{"compound": "Ge on Si's site near the interface of SiO2 on Si0.5Ge0.5(001) strained to Si", "system": "1.2 Å into the amorphous SiO2 from interface 1, at a site bonded to 4 O", "method": "HSE06", "remark": "one site in one model; shallow levels aren't counted", "stable charge across the gap of Si0.5Ge0.5 [e]": 0.00}